First-principles data

compound	space group	case	functional	result
ordered CdS₀.₂₅Se₀.₂₅Te₀.₅	Pm, monoclinic	-	DFT (PBE)	a-axis length 6.305 angstrom; length of lattice vector b 4.485 angstrom; lattice parameter c 8.995 angstrom; calculated density 5.327 g cm⁻³; average nearest-neighbor distance 2.674 angstrom; β (conventional cell) 90.03 deg
ordered Sc₀.₅In₀.₅N	P3̄m1, trigonal	-	r2SCAN meta-GGA	a-axis length 3.249 angstrom; lattice parameter c 15.84 angstrom; calculated density 6.460 g cm⁻³; average nearest-neighbor distance 2.285 angstrom
Zn₄P₂S	P4/mmm, tetragonal	-	DFT (PBE)	a-axis length 5.035 angstrom; lattice parameter c 4.978 angstrom; calculated density 4.678 g cm⁻³; average nearest-neighbor distance 2.493 angstrom
HfBaO₂S	P4/mmm, tetragonal	under 3 GPa	DFT (PBE)	a-axis length 4.222 angstrom; lattice parameter c 5.050 angstrom; calculated density 7.007 g cm⁻³; average nearest-neighbor distance 2.369 angstrom; mean distance between the barium site and the 4 closest atoms 2.986 angstrom